Computed values

DFT-r2SCAN predicts that substitutional yttrium on an ruthenium site in a-Ru37Ta37N26 (average over sites) (remark: not checked against measurements; a learned potential made the glass; some hops differ from the host atom's; only 1 site gave a value; sites were chosen for an easy hop of the host's atom) has a binding energy to a neighbouring Ru vacancy (positive if they attract) of 0.28 eV. r2SCAN+rVV10//rev-vdW-DF2 predicts that the reaction CHCHCHCHCHCH* + O* → CHCHCHCCHCH* + OH* on Rh(100) (remark: the same calculation in rev-vdW-DF2 missed its lab check) has an activation barrier from the separately adsorbed reactants of 1.69 eV.